## SrMg2N2 in P-3m1, -2.4% biaxial strain in the (0001) plane
PBE0 results
theoretical lowest direct band-gap energy E_dir: 3.532 eV

## SnGe₂N₄ in Imma, +2% (001) biaxial strain
r²SCAN+rVV10 results
theoretical electronic band gap: 0.92 eV

## Ga₄SiO₈ in C2/m
MACE-MPA-0 (machine-learned potential) results
volume: 10.9 Å³/atom

## ordered W₀.₅Mo₀.₅S₂ in P6̄m2, +0.5% (0001) biaxial strain
PBE+D3(BJ) results
lattice strain perpendicular to the (0001) planes: -0.163 %

## NbTe2 in R3m
r²SCAN+rVV10 results
electronic density of states near the Fermi level (within about 0.2 eV): 0.915 states/eV per atom
mean carrier speed at the Fermi energy: 2.612 10⁵ m/s

## HfPtS2Se2 in P2/m, +2.25% shear strain between [001] and [010]
HSE03 results
theoretical lowest direct band-gap energy E_dir: 1.342 eV

## Li2Zn2AlSb in R3m
PET-OMAD-S (machine-learned potential) results
volume: 18.2 Å³/atom

## ReVSe₂S₂, ultrathin sheet
r2SCAN results
remark: doubtful
IP: 5.53 eV